## TiRhAl5 (space group P4/mmm, No. 123), Rh-site Ni, 1 of 4 replaced
r2SCAN+SOC results
density of states within about 0.4 eV of the Fermi level: 0.382 states/eV per atom

## Nb2WTiC4 (space group R3m, No. 160), neutral C monovacancy (next to 6 Nb), periodic cell with 32 atoms
HISS results
density of states within about 0.4 eV of the Fermi level: 0.260 states/eV per atom

## ScNbPd6 (space group P4/mmm), Pt substituting for Pd (next to 4 Nb and 8 Pd), 1 in 24
r2SCAN+rVV10 results
density of states within about 0.4 eV of the Fermi level: 0.381 states/eV per atom

## CrMo3C2N2 (space group P3m1, No. 156), neutral Mo monovacancy (next to 6 C), periodic cell with 32 atoms
r2SCAN results
density of states within about 0.4 eV of the Fermi level: 0.293 states/eV per atom